Simulation summary

The (100) surface plane of CdHg2Zn2Te5 in C2 (slab thickness = 15.0 Å) was studied in r2SCAN, where its γ_surf equals 0.42 J/m^2.

Within HISS, the (010) surface plane of Bi3AsSe2 in C2/c (slab thickness = 20.7 Å) (remark: doubtful: it includes the strain energy of another functional's geometry) is found to have a γ_surf of 0.08 J/m^2.

The (100) surface plane of Sr2IrNiO6 in I4/m (slab thickness = 10.9 Å) was studied in vdW-DF2 (remark: doubtful: it includes the strain energy of another functional's geometry), where its γ_surf equals 1.00 J/m^2.

The (001) surface plane of Y4CoPd in C2/c (slab thickness = 7.6 Å) was studied in SevenNet-l3i5 (machine-learned potential), where its γ_surf equals 0.67 J/m^2.

Within r2SCAN, the (110) surface plane of Nb2Rh3Zn in P4/mmm (slab thickness = 4.1 Å) is found to have a γ_surf of 2.15 J/m^2.

Within LDA, the (001) surface plane of Mg2La3In4 in C2/m (slab thickness = 17.2 Å) (remark: doubtful: it includes the strain energy of another functional's geometry) is found to have a γ_surf of 0.83 J/m^2.

Within PET-MAD-S 1.6 (machine-learned potential), the (11-20) surface plane of Y2AsSb in P6_3/mmc (slab thickness = 4.2 Å) is found to have a γ_surf of 0.89 J/m^2.

Within MACE-MPA-0 (machine-learned potential), the (010) surface plane of LaYPd2In4 in Amm2 (slab thickness = 4.6 Å) is found to have a γ_surf of 0.90 J/m^2.

The (10-10) surface plane of Pd7Cu4Ga in P-3m1 (slab thickness = 3.7 Å) was studied in GAM (remark: doubtful: it includes the strain energy of another functional's geometry), where its γ_surf equals 1.34 J/m^2.

The (100) surface plane of Sr2Ag2Ga in C2/c (slab thickness = 20.0 Å) was studied in r2SCAN, where its γ_surf equals 0.59 J/m^2.

Within SevenNet-l3i5 (machine-learned potential), the (100) surface plane of BaYb2NiO5 in Immm (slab thickness = 5.5 Å) is found to have a γ_surf of 1.12 J/m^2.

The (100) surface plane of In4SbSe3 in I4/mmm (slab thickness = 5.9 Å) was studied in HSE06 (remark: doubtful: it includes the strain energy of another functional's geometry), where its γ_surf equals 0.16 J/m^2.

Within r²SCAN+D3(BJ), the (010) surface of MgHg2Se3 in Imm2 (12.9 Å film) is found to have a γ_surf of 0.32 J/m^2.

Within r2SCAN, the (10-11) surface of AlB2-type TiB2 in P6/mmm (8.1 Å film) is found to have a γ_surf of 3.23 J/m^2.

Within PET-OMat-S (machine-learned potential), the (001) surface plane of RbHgBr3 in C2/m (slab thickness = 15.3 Å) is found to have a γ_surf of 0.04 J/m^2.

Within optPBE-vdW, the (110) surface plane of NiAu4Cu5 in P4/mmm (slab thickness = 4.1 Å) (remark: doubtful: it includes the strain energy of another functional's geometry) is found to have a γ_surf of 1.25 J/m^2.

The (100) surface plane of Ti2Co2Al in P4/mbm (slab thickness = 6.8 Å) was studied in EAM (force field), where its γ_surf equals 1.44 J/m^2.

The (010) surface of LaCo2Zn5 in Immm (10.8 Å film) was studied in r²SCAN+rVV10, where its γ_surf equals 1.51 J/m^2.

Within PBEsol, the (11-20) surface plane of Ti4GaC2Se in P-6m2 (slab thickness = 6.3 Å) is found to have a γ_surf of 2.31 J/m^2.

The (11-20) surface plane of Ba3Sr in P-6m2 (slab thickness = 6.4 Å) was studied in HSE06 (remark: doubtful: it includes the strain energy of another functional's geometry), where its γ_surf equals 0.32 J/m^2.

The (100) surface of MgAl2GeN4 in I-42m (9.0 Å film) was studied in r2SCAN, where its γ_surf equals 3.83 J/m^2.

Within r²SCAN+rVV10, the (11-20) surface plane of Pb3SnO6 in R-3 (slab thickness = 8.9 Å) (remark: doubtful: it includes the strain energy of another functional's geometry) is found to have a γ_surf of 1.11 J/m^2.

Within HSE06, the (11-20) surface of Ru5Co3 in P3m1 (4.0 Å film) (remark: doubtful: it includes the strain energy of another functional's geometry) is found to have a γ_surf of 2.61 J/m^2.

Within r2SCAN, the (010) surface plane of BaAgSbSe3 in P2_1/m (slab thickness = 10.6 Å) is found to have a γ_surf of 0.46 J/m^2.

Within HSE06, the (11-20) surface plane of LaPdSi in P6_3/mmc (slab thickness = 6.3 Å) (remark: doubtful: it includes the strain energy of another functional's geometry) is found to have a γ_surf of 1.34 J/m^2.

The (010) surface plane of LuYO4 in Cm (slab thickness = 7.3 Å) was studied in MACE-MPA-0 (machine-learned potential), where its γ_surf equals 1.23 J/m^2.

The (11-20) surface plane of Mg2Pb2SnS5 in R3m (slab thickness = 5.9 Å) was studied in HSE06, where its γ_surf equals 0.49 J/m^2.

The (11-20) surface plane of Sr2TeBr2 in P-3m1 (slab thickness = 4.7 Å) was studied in HSE06, where its γ_surf equals 0.32 J/m^2.

The (110) surface plane of ZrTi2Mn in P4/mmm (slab thickness = 6.4 Å) was studied in PBEsol, where its γ_surf equals 2.07 J/m^2.

The (100) surface of Ga2Al5N7 in C2/m (9.1 Å film) was studied in r²SCAN+D3(BJ)+SOC (remark: doubtful: the cells may differ in a second way, such as a distortion that only some of them made, so their differences needn't come from the stated change), where its γ_surf equals 2.01 J/m^2.

Within WC, the (100) surface plane of Hf2In5 in P4/mbm (slab thickness = 10.2 Å) (remark: doubtful: it includes the strain energy of another functional's geometry) is found to have a γ_surf of 1.28 J/m^2.

The (001) surface plane of WIr2Al8 in Immm (slab thickness = 11.0 Å) was studied in r²SCAN+SOC (remark: doubtful: it includes the strain energy of another functional's geometry), where its γ_surf equals 1.96 J/m^2.